First-principles data

We ran PET-OMAD-S (machine-learned potential) on the (010) surface plane of Ba2 Ge1 O2 Te2 (P2₁/m) (9.6 Å thin film) and found that its surface energy is 0.34 J/m2.
When HfSeH2 (R-3m) is calculated with HISS, the calculated widest gap near the Fermi level is 1.638 eV and the calculated gap between filled and empty levels is 1.638 eV.
When Pt substituting for Au (site 2 of 2) in Au (C2/m) (1 in 27) is calculated with LDA (remark: doubtful), the density of states within about 0.4 eV of the Fermi level is 0.256 states/eV per atom.
We ran rev-vdW-DF2 on As1 P1 Se8 Ti2 (C2/m) and found that its energy of formation is -0.55 eV/atom.
When the (112̄0) surface plane of Ag1 Co2 Cu1 (R3m) (6.5 Å thin film) is calculated with r²SCAN, the net moment is 0.95 μB/atom.
When Ga4 Nb2 Ti1 (I4/mmm) is calculated with PBEsol+DMFT, the largest lasting moment of a d shell in the paramagnet is 0.153 μB and the largest instantaneous moment of a d shell is 1.734 μB.
When a chlorine-for-fluorine substitution (next to 1 Na and 2 Y) in F8 Li1 Na1 Y2 (Cmcm) (substitution level 1/16) is calculated with MS0 (remark: doubtful: it includes the strain energy of another functional's geometry), the substitution energy is 2.71 eV.
We ran GGA-PBEsol on Nb5Ru6Pt (Immm) and found that its elastic Debye temperature is 365.9 K.
When an antimony-for-silicon substitution (site 1 of 2) in C4 Mo1 Nb1 Si2 (P3m1) (substitution level 1/8) is calculated with LDA, the density of states within about 0.4 eV of the Fermi level is 0.484 states/eV per atom.
We ran optB88-vdW on an aluminum-for-zinc substitution in Ge1 Rb2 Se4 Zn1 (I4̄2m) (substitution level 1/4) (remark: doubtful: it includes the strain energy of another functional's geometry) and found that its substitution energy is -0.27 eV.
When Ir2 Ta1 Ti1 (P4/mmm) is calculated with HSE (remark: doubtful: it includes the strain energy of another functional's geometry), the energy of formation is -0.91 eV/atom.
We ran r²SCAN on a germanium-for-phosphorus substitution in CrVO4-type AlPO₄ (substitution level 1/8) and found that its substitution energy is 5.13 eV.